{"compound": "Al3BP3Sb", "space_group": "Amm2, orthorhombic", "method": "PBEsol", "average electron effective mass [m₀]": 0.33}
{"compound": "ordered GaAs0.8P0.2", "space_group": "Imm2, orthorhombic", "method": "LDA", "average electron effective mass [m₀]": 0.03}
{"compound": "MgZn6O7", "space_group": "R3m", "method": "r2SCAN", "average electron effective mass [m₀]": 0.22}
{"compound": "Na3Hg2In3Te8", "space_group": "P-4, tetragonal", "method": "r2SCAN", "average electron effective mass [m₀]": 0.14}
{"compound": "ordered AlP0.6As0.4", "space_group": "Imm2, orthorhombic", "method": "WC", "remark": "doubtful", "average electron effective mass [m₀]": 0.33}
{"compound": "HgGaI4", "space_group": "P-1, triclinic", "method": "PBEsol+D3(BJ)", "average electron effective mass [m₀]": 1.31}
{"compound": "TiSi5C6", "space_group": "P3m1, trigonal", "method": "HSE06", "average electron effective mass [m₀]": 1.05}
{"compound": "KAlSi", "space_group": "P63/mmc, hexagonal", "method": "rMGGAC", "average electron effective mass [m₀]": 0.39}